Simulation summary

monoclinic Ac3 Bi1 S3 [Cc, no. 9]
functional: r2SCAN+rVV10
E_form: -2.12 eV/atom

half-Heusler TaPtGa
functional: PBEsol
cell volume per atom: 17.9 Å³ per atom

Mg3Se2S [I-4m2]
functional: r2SCAN+rVV10 for the defects, against the other code's G0W0 band edges
p-type doping limit above the G0W0 VBM: 1.36 eV
n-type doping limit below the G0W0 CBM: -0.59 eV

Ag23InBAs7S32 [P1]
functional: r2SCANh
cell volume per atom: 22.3 Å³ per atom

monoclinic As3 O9 Sb1 [P21/c, no. 14]
functional: r²SCAN
energy gain upon hole self-trapping: 0.99 eV
energy of the self-trapped hole level above the valence band maximum: 2.01 eV

monoclinic Au1 O6 Y3 [C2/m, no. 12]
functional: r²SCAN
E_form: -2.99 eV/atom

monoclinic As1 Ga3 S3 [Cc, no. 9]
functional: the study of doping limits (r2SCAN+rVV10, against HSE06's band edges)
p-type pinning level E_pin − E_VBM: 0.66 eV
n-type doping limit (E_CBM − E_F): 0.70 eV
lower of the n-type and p-type doping limits: 0.66 eV

rhombohedral Hf2 Lu1 Os6(10-17) [R-3m, no. 166]
functional: r²SCAN
surface energy: 2.81 J m⁻²

tetragonal Al1 Cl2 I2 Na2 Pd5 [I4/mmm, no. 139]
functional: r2SCAN+rVV10
remark: the magnetic order is undecided
largest atomic magnetic moment: 0.22 Bohr magnetons
magnetisation μ_0M: 0.05 T
modulus of the electron spin polarization P(E_F): 72 %
energy of the lowest non-ferromagnetic order relative to the ferromagnetic state: -0.1 meV per magnetic atom

Cu5Si2S7 [Cc]
functional: r²SCAN
calculated energy gap: 0.00 eV

orthorhombic Mo2 Ni1 Ru1 [Pmmn, no. 59]
functional: r²SCAN
compression modulus: 277 GPa

Cu2BeGeS4 [I-42m]
functional: r2SCAN+rVV10
volumetric mass density: 4.12 g/cm3
energy relative to competing phases: 24 meV per atom
atomisation energy per atom: 4.17 eV/atom

ReAu3AlSi [P4/nmm], (001) surface
functional: RPBE
remark: on the second side of (001), next to Au
activation barrier E_a for dissociating gaseous H2O on the surface, calculated with the RPBE functional: 1.60 eV
RPBE transition-state energy for H2O dissociation: 1.60 eV
E_ads(dissociated H2O, adjacent fragments, RPBE): 1.24 eV

triclinic Br1 Ge16 Mo1 Si31 Sn15(100) [P1, no. 1]
functional: r²SCAN
surface energy: 0.94 J m⁻²

rhombohedral Fe1 Ni12 O13 [R-3, no. 148], neutral Ni-site vacancy (V(Ni))
functional: r2SCAN+U
vacancy-induced change in total magnetic moment: 2 Bohr magnetons

Bi2VSbO6(SeO4)2 [P-31c]
functional: r2SCAN+rVV10
cell volume per atom: 14.4 Å³ per atom